Simulation summary

PBEsol gives Nb3Ir5 intermetallic (Amm2) a lowest q = 0 optical phonon frequency ν_opt (minus sign if imaginary) of 105.6 cm-1.
PBEsol gives the silver copper aluminum telluride AgCuAl2Te4 (I-4) (+3% biaxial strain parallel to (100)) a lowest q = 0 optical phonon frequency ν_opt (minus sign if imaginary) of 45.67 cm-1.
r2SCAN predicts that TaSi (Pnma) has a lowest q = 0 optical phonon frequency ν_opt (minus sign if imaginary) of 100.5 cm-1.
r2SCAN+D3(BJ) gives Br2Sr2Te (R-3m) (+0.75% [0001] uniaxial strain) a lowest q = 0 optical phonon frequency ν_opt (minus sign if imaginary) of 54.43 cm-1.
PBEsol predicts that the silver zinc selenide Ag2ZnSe4 (I41/a) (cell parameters taken from Ag2CdSe4) has a lowest q = 0 optical phonon frequency ν_opt (minus sign if imaginary) of -43.50 cm-1.
PBEsol predicts that Li5CuO4 (C2/m) (-1.5% biaxial strain in the (100) plane) has a lowest q = 0 optical phonon frequency ν_opt (minus sign if imaginary) of 244.0 cm-1.
PBEsol predicts that CsH2SI (Pmma) (on the lattice of RbH2SI) has a lowest q = 0 optical phonon frequency ν_opt (minus sign if imaginary) of -25.50 cm-1, a mean clamped-ion dielectric constant of 2.983 and an orientationally averaged refractive index in the long-wavelength limit of 1.727.
PBEsol gives AsO6SbSc2 (R3m) (-1.6% biaxial strain parallel to (10-10)) a lowest q = 0 optical phonon frequency ν_opt (minus sign if imaginary) of 28.46 cm-1.